{"formula": "hydroxyl-terminated wurtzite ZnO(0001) with bridging OH at a surface density of 5.6 nm⁻²", "case": "surface O atom (bonded to H and Zn, and to Zn of the adsorbate; 0.6 Å above the adsorbate-free surface's top heavy atom) beside the adsorbed product of the step O-H* + ZnMe2 → O-ZnMe* + CH4, 0.92 nm⁻² coverage", "xc": "r2SCAN+rVV10", "remark": "the slab has an unscreened polarization field; the product may have lower forms", "bond length O-H [Å]": 0.96, "bond length O-Zn [Å]": 1.97, "bond length O-Zn (to the adsorbate) [Å]": 2.04}
{"formula": "hydroxylated monoclinic HfO2(001) surface (7.6 bridging OH/nm²)", "case": "surface O atom (bonded to H and 2 Hf, and to Ta of the adsorbate; 0.1 Å above the adsorbate-free surface's top heavy atom) beside the adsorbed product of the step O-H* + Ta(NtBu)(NEt2)3 → O-Ta(NtBu)(NEt2)2* + HNEt2, 0.95 nm⁻² coverage", "xc": "r2SCAN+rVV10", "remark": "the product may have lower forms", "bond length O-H [Å]": 0.96, "shortest bond length O-Hf [Å]": 2.17, "longest bond length O-Hf [Å]": 2.37, "bond length O-Ta (to the adsorbate) [Å]": 2.17}
{"formula": "amorphous Ta2O5 surface with OH at an areal density of 4.7 nm⁻²", "case": "surface O atom (bonded to H and Ta, and to Ta of the adsorbate; level with the adsorbate-free surface's top heavy atom) beside the adsorbed product of the step O-H* + Ta(NMe2)5 → O-Ta(NMe2)4* + HNMe2, 0.79 nm⁻² coverage", "xc": "r2SCAN+rVV10", "remark": "one small patch, and a learned potential made the glass; the surface is metastable, as it has a lower form; the product may have lower forms", "bond length O-H [Å]": 0.96, "bond length O-Ta [Å]": 2.04, "bond length O-Ta (to the adsorbate) [Å]": 2.32}
{"formula": "OH-terminated anatase TiO2(001) (4.7 terminal OH nm⁻²)", "case": "O atom (in HO2; bonded to H and O, and to Ti of the surface; donating an H bond to O) of the adsorbed product of the step OH* + H2O2 → OOH* + H2O, 0.78 nm⁻² coverage", "xc": "r2SCAN+rVV10", "remark": "the real surface's full reconstruction is left out; the product may have lower forms", "bond length O-H [Å]": 1.01, "bond length O-O [Å]": 1.45, "bond length O-Ti (to the surface) [Å]": 2.08, "hydrogen-bond length from H to its acceptor (donated to O) [Å]": 1.65, "height above the adsorbate-free surface's top heavy atom [Å]": 0.4}